Computed values

Formula; Space group; System; Theory; Remark; Result; experiment
La2Y2Ge2O; I4/mmm; N incorporated on the O sublattice, 1 out of 5; DFT (PBEsol); doubtful: the average over energy may be far from the value at the Fermi level itself, and can even change the other way; N(E) within ~0.4 eV of E_F 0.731 states/eV per atom; -
TaVPt14; P4/mmm; neutral vanadium antisite on the Pt site (site 1 of 5), 32-atom simulation cell, with respect to the elemental phases; DFT (r2SCAN); doubtful: the cells may be in different spin or electronic states, so their differences needn't come from the stated change; E_f -1.8 eV; -
TiNbC; R3m; (11-20) surface, 7.7 Å film; AM05; -; work function Φ 2.8 eV; -
PtAu; P4/nmm; (001) surface, 8.1 Å film; hybrid DFT (HSE06); -; calculated band gap 0.0 eV; bulk Au0.5Pt0.5 (alloy): band gap = 0 eV (metallic, no gap)
SrLu2F8; C2/m; -; DFT-LDA; -; direction-averaged hole mass m_h (harmonic mean) 3.611 m₀; -
SrCaIr2Si2; P4mm; neutral Si vacancy defect (site 1 of 2), 24-atom simulation cell; vdW-DF-cx; -; N(E) within ~0.4 eV of E_F 0.513 states/eV per atom; -
Sr2BiI; R-3m; -; PET-MAD-S 1.6 (machine-learned potential); -; bulk modulus B 21 GPa; -
(11-20) NiPtBi2 surface; P-3m1; 6.4-Å-thick slab; r2SCAN+rVV10; doubtful; N(E) within ~0.2 eV of E_F 0.602 states/eV per atom; -